Simulation summary

PbSe2 (Pbcn, No. 60)
functional: DFT (LDA)
remark: doubtful: it includes the strain energy of another functional's geometry
E_form: -0.19 eV/atom

Cu2SiSe2S (Cmc21, No. 36)
functional: PBEsol+D3(BJ)
remark: doubtful: it includes the strain energy of another functional's geometry
E_form: -0.30 eV/atom

Zr5Se3S (Cm, No. 8)
functional: MACE-MPA-0 (machine-learned potential)
E_form: -1.19 eV/atom

K2AgCl (Cmcm)
functional: DFT-r2SCAN
E_form: -1.05 eV/atom